Calculated properties

Within r2SCAN+rVV10, the ligand transfer F* + Ga(NMe2)3 → NMe2* + GaF(NMe2)2, which hands NMe2 to a top Si atom (originally bonded to 3 O and 1 F) on α-cristobalite SiO2(101), θ(F) = 4.9 nm⁻² (1.63 nm² surface cell) is found to have an equilibrium length of the newly formed N-Si bond in the optimized product structure of 1.68 Å.